{"compound": "VMn₅Ga₄", "space_group": "P4/mmm", "system": "(110) surface, 4.0 Å film", "method": "DFT (LDA)", "remark": "doubtful: it includes the strain energy of another functional's geometry", "surface energy [J/m^2]": 2.14}
{"compound": "LiOsF₆", "space_group": "R3̄", "system": "Cl incorporated on the F sublattice, 4.17% Cl", "method": "DFT (r2SCAN)", "a-axis lattice constant [Å]": 5.159, "c-axis lattice parameter [Å]": 13.75, "mean dopant-site bond length (CN = 2) [Å]": 2.356, "per-atom volume change ΔV/V_0 [%]": 6.331}
{"compound": "SnGe₅S₃Te₃", "space_group": "P1", "method": "hybrid DFT (HSE06)", "computed maximum gap around the Fermi energy [eV]": 0.707, "computed HOMO-LUMO energy gap ΔE_HL [eV]": 0.707}
{"compound": "RuRhAl2", "space_group": "Fm-3m", "system": "(110) surface, 8.4 Å film", "method": "DFT (r2SCAN)", "mean distance to the closest neighbouring atom [Å]": 2.550, "distance between the top and bottom atomic planes of the slab [Å]": 6.262, "shortest nearest-neighbor distance [Å]": 2.529}
{"compound": "CdS", "space_group": "R3m", "system": "(112̄0) surface, 10.3 Å film", "observed": "bulk CdS (wurtzite, zincblende): band gap = 2.42 eV (300 K, direct)", "method": "HSE12s", "computed bandgap energy [eV]": 2.74}
{"compound": "Ba2GaAsP", "space_group": "Pmmn", "system": "neutral Ga-on-As antisite, 30-atom cell, from the pure elements", "method": "PET-OMAD-S (machine-learned potential)", "formation energy [eV]": 1.92}
{"compound": "Sc₅MnCu₄", "space_group": "P4/mmm", "method": "DFT (LDA)", "density of states within about 0.2 eV of the Fermi energy [states/eV per atom]": 0.949, "spin polarization ratio near the Fermi energy [%]": -26.69, "largest local magnetic moment (spin contribution) [Bohr magnetons]": 1.384}
{"compound": "Ni₃GeSi", "space_group": "P6̄m2", "method": "r2SCAN+rVV10", "computed bandgap energy [eV]": 0.00}
{"compound": "CsRbCu₂F₆", "space_group": "I422", "method": "hybrid DFT (HSE06)", "Hill shear modulus [GPa]": 18.98, "modulus of elasticity (Hill average) [GPa]": 47.15, "highest Gamma-point phonon wavenumber of the calculated cell [cm^-1]": 531.3, "mixing energy relative to CsCuF₃ and RbCuF₃ in the I4/mcm structure [meV per atom]": 6.141, "VRH Poisson's ratio": 0.242, "longitudinal wave speed c_L in a polycrystal [km s⁻¹]": 3.458}
{"compound": "Pd₂SbTe₃", "space_group": "P3̄", "method": "DFT-PBEsol", "density of states within about 0.4 eV of the Fermi energy [states/eV per atom]": 0.456}
{"compound": "PtPdNi₆", "space_group": "P4/mmm", "system": "Mn incorporated on the Pd sublattice, 1 in 4", "method": "r2SCAN+rVV10", "density of states within about 0.4 eV of the Fermi energy [states/eV per atom]": 1.009, "spin polarization ratio near the Fermi energy [%]": -68.62, "M_tot per cell [Bohr magnetons]": 25.34, "largest local magnetic moment (spin contribution) [Bohr magnetons]": 3.712}
{"compound": "K₂Au₂ZrTe₄", "space_group": "C222", "method": "DFT-PBEsol", "transverse sound velocity v_t of the polycrystalline aggregate [km s⁻¹]": 1.305, "Debye characteristic temperature from elastic data [K]": 137.9}
{"compound": "SrAg₂S₂", "space_group": "P3̄m1", "system": "Pb incorporated on the Sr sublattice, 1 in 9", "method": "r2SCAN+SOC", "substitutional energy [eV]": 3.96}
{"compound": "TaHf₂S₄TeSe", "space_group": "Cm", "method": "PET-OMat-S (machine-learned potential)", "remark": "doubtful: it includes the strain energy of another functional's geometry", "formation enthalpy [eV atom⁻¹]": -1.09}
{"compound": "Ta₂NbRu", "space_group": "Fm3̄m", "method": "DFT (r2SCAN)", "a-axis lattice constant [Å]": 6.423}
{"compound": "Hg₈Se₃STe₄", "space_group": "C2", "method": "Stillinger-Weber (force field)", "Hill shear modulus [GPa]": 16.55, "modulus of elasticity (Hill average) [GPa]": 44.53, "highest Gamma-point phonon wavenumber of the calculated cell [cm^-1]": 323.8, "mixing energy relative to Hg₂SeTe and Hg₂STe in the I4̄2d structure [meV per atom]": 0.861, "VRH Poisson's ratio": 0.345, "longitudinal wave speed c_L in a polycrystal [km s⁻¹]": 2.932}